Computed values

We ran r2SCAN on tantalum digermanide in I4/mmm and found that its bulk modulus K is 162 GPa.
We ran r2SCAN on tantalum platinum germanide (Ta₅Pt₂Ge) in I4/mcm and found that its bulk modulus K is 235 GPa.
We ran PBE on B2 ZrOs and found that its bulk modulus K is 210 GPa.
When TlP₄Cl in P2₁/m is calculated with r2SCAN+rVV10, the bulk modulus K is 25 GPa.